First-principles data

Formula  Symmetry  System  Method  Remark  Result
tetragonal Ti2Ta2Co  I4/mmm, No. 139  neutral antisite Ti on the Ta sublattice, 25-atom cell  r²SCAN  -  average DOS within approximately ±0.4 eV of the Fermi level 1.036 states/eV per atom; spin polarization near the Fermi level 5.51 %; largest local spin magnetic moment μ_spin 1.220 μB
monoclinic InAl5As6  C2, No. 5  neutral As vacancy (next to 3 Al and 1 In), 48-atom cell  r²SCAN  -  net spin magnetic moment per cell 1 μB; largest local spin magnetic moment μ_spin 0.101 μB
rhombohedral rubidium hexachlorohafnate  R-3, No. 148  -  MS-PBEl  doubtful: it includes the strain energy of another functional's geometry  heat of formation -1.99 eV/atom
γ-tellurium(IV) oxide  -  P replacing O (next to 1 Te), 1 in 16  r²SCAN+D3(BJ)  doubtful: it includes the strain energy of another functional's geometry  substitution energy 4.34 eV
rhombohedral RbLaS2  R-3m, No. 166  neutral S vacancy, 28-atom cell, from the pure elements  HSE06  doubtful: it includes the strain energy of another functional's geometry  ΔE_f 5.25 eV
LaIrIn2  Cmcm  (001) surface, 8.1 Å film  r²SCAN  -  calculated E_gap 0.00 eV
BaAg2Sn2  I4/mmm  (100) surface, 4.8 Å film  r²SCAN  -  E_surf 0.73 J m⁻²
monoclinic LaFe5Al7  C2, No. 5  Pb replacing Al (next to 7 Al, 6 Fe and 1 La), 1 in 14  PBEsol  -  substitution energy 1.39 eV
monoclinic bismuth orthotantalate  Cm, No. 8  (010)-oriented surface, 3.9 Å film  HISS  -  ionization potential 8.02 eV
tetragonal MgLa3Ce3Sn  P-4m2, No. 115  -  MS0  doubtful: the cell and its end members may not have kept one structure  mixing energy relative to MgLa6Sn and MgCe6Sn in the P4/mmm structure 34.58 meV atom⁻¹
orthorhombic BaMgAuGa2  Imm2, No. 44  (100)-oriented surface, 4.5 Å film  r²SCAN  -  workfunction 2.51 eV
Ru4Pt  P63/mmc  -  HSE06  -  average DOS within approximately ±0.4 eV of the Fermi level 0.735 states/eV per atom
trigonal niobium hemicarbide  P-3m1, No. 164  Fe replacing Nb, 1 in 18  SCAN+rVV10  doubtful: it includes the strain energy of another functional's geometry  substitution energy 2.33 eV
orthorhombic GaAl5PAs5  Pmm2, No. 25  Ge replacing P, 1 in 4  LDA  -  calculated widest band gap in the vicinity of the Fermi level 1.039 eV; calculated E_LUMO − E_HOMO 0.000 eV
orthorhombic BaGa2B2O7  Cmcm, No. 63  -  PBEsol+D3  -  calculated widest band gap in the vicinity of the Fermi level 4.114 eV; calculated E_LUMO − E_HOMO 4.114 eV
Sn3P4  R-3m  (11-20) surface, 8.2 Å film  HISS  -  EA 4.69 eV